DFT results

rVV10 predicts that trigonal CaH2Se2 (P-3m1) has an elastic constant C33 of 22.62 GPa, an elastic constant C44 of 10.01 GPa and a Poisson's ratio (Hill average) of 0.314.
RPA@r²SCAN gives cubic hafnium monosilicide (Fm-3m) an energy relative to the Pnma structure of 282.2 meV/atom.
PET-OMat-S (machine-learned potential) gives ZnMg5Se4Te2 (P3m1) a bulk modulus of 41 GPa.
r²SCAN predicts that Mo2Al3 (I4/mmm) (-2.4% biaxial strain in the (001) plane) has a density of states within about 0.2 eV of the Fermi level of 0.543 states/eV per atom and a mean in-plane stress, positive in tension of -5.478 GPa.
PBEsol predicts that orthorhombic V2MoCoIr2Si3 (Amm2) has a density of 10.16 g/cm³, a mean distance to the nearest neighbour of 2.371 Å, a lattice constant a of 3.692 Å, a lattice constant b of 10.61 Å, a lattice constant c of 6.054 Å and a mean distance from the V site to its 15 nearest neighbours of 2.835 Å.
MACE-MPA-0 (machine-learned potential) gives tetragonal Fe4TiSi3 (iron titanium silicide) (P4/mmm) (+2% biaxial strain in the (001) plane) a volume of 11.1 Å³/atom.
HSE06 predicts that trigonal AlGaN2 (aluminum gallium nitride) (P3m1) has a density of 5.900 g/cm³, a mean distance to the nearest neighbour of 2.052 Å, a lattice constant a of 2.916 Å and a lattice constant c of 14.30 Å.
r²SCAN predicts that orthorhombic RhAuCu4 intermetallic (Pmmm) (+3% biaxial strain in the (001) plane) (remark: doubtful) has an energy relative to the unstrained cell of 10.67 meV/atom.
HSE06 gives orthorhombic InZrSc5Sn intermetallic (Amm2) a theoretical band gap of 0.00 eV.
PBEsol predicts that tetragonal Cs2VI5Br (I4mm) (remark: doubtful: it relaxed to a cell whose proportions differ from the given one's by over 8%) has a volume of 38.4 Å³/atom.
PBEsol predicts that orthorhombic TaCuB (tantalum copper boride) (Cmcm) (at 8 GPa) has a volume of 10.9 Å³/atom.
N12 gives orthorhombic NaH6PO6 (P2_12_12_1) (at 7.5 GPa) a mean electronic relative permittivity of 2.361 and a long-wavelength refractive index (mean over directions) of 1.537. In experiments on NaH6PO6 (orthorhombic, P212121) at ambient pressure, the refractive index is 1.4629 (single listed value).
r²SCAN predicts that Cu2GaAlO4 (P-3m1) (+1.6% biaxial strain in the (0001) plane) has a lattice constant a of 2.954 Å, a lattice constant c of 11.34 Å, a density of 5.578 g/cm³, a mean distance to the nearest neighbour of 1.885 Å, a shortest distance from Ga to its first shell of neighbours of 1.986 Å and a longest distance from Ga to its first shell of neighbours of 1.986 Å.
PBEsol gives tetragonal La2Ni2SnSiP2 (P4mm) an energy of formation of -0.88 eV/atom.
r²SCAN+D3(BJ) predicts that monoclinic MoReSe4 (molybdenum rhenium selenide) (P2_1/m) has a theoretical band gap of 0.00 eV.
r²SCAN gives monoclinic MoSnPtTe6 (molybdenum tin platinum telluride) (Cm) an energy of formation of -0.18 eV/atom.